DFT results

r2SCAN+U predicts that Cs2Ni(SO4)2·6H2O (P21/c) has a bulk modulus K of 28 GPa.